Crystal; System; Functional; Remark; ¹¹⁵In quadrupole coupling C_Q (eQV_zz/h) [MHz]
a-InGaZnO4 (cooling rate 3 K/ps); "In atom (bonded to 6 O; 2.61 Å from the defect) at interstitial H (charge +1; as a hydroxyl; nearest metals Zn at 2.3 Å, Ga at 2.4 Å, Zn at 2.4 Å, In at 2.6 Å and Zn at 2.7 Å)"; LAK on r²SCAN geometries; "such values missed their lab check, which had only other elements; a learned potential made the glass"; -86